ScNb2Si2 (space group P4/mbm), (100) face, 6.9 Å film | DFT-r2SCAN | surface energy γ 2.63 J/m2
In5Se (space group Cm), (010) face, 3.8 Å film | DFT (LDA) (remark: doubtful: it includes the strain energy of another functional's geometry) | surface energy γ 0.56 J/m2
perovskite GdVO3, (100) face, 8.4 Å film | DFT-HSE06 (remark: not the ground state; doubtful: it includes the strain energy of another functional's geometry) | surface energy γ 1.35 J/m2
Ti2PtAgAl2 (space group P-6m2), (11-20) face, 6.6 Å film | HSE03 (remark: doubtful: it includes the strain energy of another functional's geometry) | surface energy γ 1.77 J/m2